{"formula": "orthorhombic Ca₅Mg₂Al", "sg": "Pbam, No. 55", "xc": "r²SCAN", "interband part of Im ε(ω) at a photon energy of 0.5 eV": 95, "interband part of Im ε(ω) at a photon energy of 0.75 eV": 56, "interband part of Im ε(ω) at a photon energy of 1 eV": 33, "interband part of Im ε(ω) at a photon energy of 1.25 eV": 17, "interband part of Im ε(ω) at a photon energy of 1.5 eV": 12, "interband part of Im ε(ω) at a photon energy of 2 eV": 7.9}
{"formula": "orthorhombic Y₂Au₃Zn", "sg": "Fmmm, No. 69", "xc": "r²SCAN", "interband part of Im ε(ω) at a photon energy of 3 eV": 5.4, "interband part of Im ε(ω) at a photon energy of 5 eV": 6.1}
{"formula": "orthorhombic Y₃Ir₂Sn₃", "sg": "Cmcm, No. 63", "xc": "r²SCAN", "interband part of Im ε(ω) at a photon energy of 3 eV": 12, "interband part of Im ε(ω) at a photon energy of 5 eV": 9.0}
{"formula": "tetragonal AuPb₂", "sg": "I4/mcm, No. 140", "xc": "r²SCAN", "interband part of Im ε(ω) at a photon energy of 3 eV": 15, "interband part of Im ε(ω) at a photon energy of 5 eV": 4.7}
{"formula": "hexagonal ordered Hf₀.₅Ti₀.₅As", "sg": "P6₃mc, No. 186", "xc": "r²SCAN", "interband part of Im ε(ω) at a photon energy of 0.5 eV": 54, "interband part of Im ε(ω) at a photon energy of 0.75 eV": 45, "interband part of Im ε(ω) at a photon energy of 1 eV": 37, "interband part of Im ε(ω) at a photon energy of 1.25 eV": 31, "interband part of Im ε(ω) at a photon energy of 1.5 eV": 25, "interband part of Im ε(ω) at a photon energy of 2 eV": 16}
{"formula": "rhombohedral Ac₂Ni₂Se", "sg": "R3̄m, No. 166", "xc": "r²SCAN+rVV10", "interband part of Im ε(ω) at a photon energy of 0.5 eV": 22, "interband part of Im ε(ω) at a photon energy of 0.75 eV": 13, "interband part of Im ε(ω) at a photon energy of 1 eV": 15, "interband part of Im ε(ω) at a photon energy of 1.25 eV": 20, "interband part of Im ε(ω) at a photon energy of 1.5 eV": 17, "interband part of Im ε(ω) at a photon energy of 2 eV": 10}
{"formula": "tetragonal Ca₂YAg₂", "sg": "P4/mbm, No. 127", "xc": "r²SCAN", "interband part of Im ε(ω) at a photon energy of 0.5 eV": 77, "interband part of Im ε(ω) at a photon energy of 0.75 eV": 50, "interband part of Im ε(ω) at a photon energy of 1 eV": 39, "interband part of Im ε(ω) at a photon energy of 1.25 eV": 28, "interband part of Im ε(ω) at a photon energy of 1.5 eV": 22, "interband part of Im ε(ω) at a photon energy of 2 eV": 11}
{"formula": "NiRh3B2", "sg": "C2/m", "xc": "r²SCAN", "interband part of Im ε(ω) at a photon energy of 0.5 eV": 79, "interband part of Im ε(ω) at a photon energy of 0.75 eV": 53, "interband part of Im ε(ω) at a photon energy of 1 eV": 42, "interband part of Im ε(ω) at a photon energy of 1.25 eV": 34, "interband part of Im ε(ω) at a photon energy of 1.5 eV": 27, "interband part of Im ε(ω) at a photon energy of 2 eV": 17}
{"formula": "hexagonal CaCuSn", "sg": "P6̄m2, No. 187", "xc": "r²SCAN", "interband part of Im ε(ω) at a photon energy of 0.5 eV": 11, "interband part of Im ε(ω) at a photon energy of 0.75 eV": 13, "interband part of Im ε(ω) at a photon energy of 1 eV": 1.8, "interband part of Im ε(ω) at a photon energy of 1.25 eV": 0.71, "interband part of Im ε(ω) at a photon energy of 1.5 eV": 1.9, "interband part of Im ε(ω) at a photon energy of 2 eV": 23}
{"formula": "monoclinic Ta₂IrS₆", "sg": "C2/m, No. 12", "xc": "r²SCAN+rVV10", "interband part of Im ε(ω) at a photon energy of 3 eV": 11, "interband part of Im ε(ω) at a photon energy of 5 eV": 8.9}
{"formula": "rhombohedral In₂TaNb₂S₆", "sg": "R32, No. 155", "xc": "r²SCAN+rVV10", "interband part of Im ε(ω) at a photon energy of 3 eV": 13, "interband part of Im ε(ω) at a photon energy of 5 eV": 13}
{"formula": "monoclinic CoPt₂Se₆", "sg": "C2/m, No. 12", "xc": "r²SCAN+rVV10", "interband part of Im ε(ω) at a photon energy of 0.5 eV": 23, "interband part of Im ε(ω) at a photon energy of 0.75 eV": 11, "interband part of Im ε(ω) at a photon energy of 1 eV": 11, "interband part of Im ε(ω) at a photon energy of 1.25 eV": 12, "interband part of Im ε(ω) at a photon energy of 1.5 eV": 15, "interband part of Im ε(ω) at a photon energy of 2 eV": 14}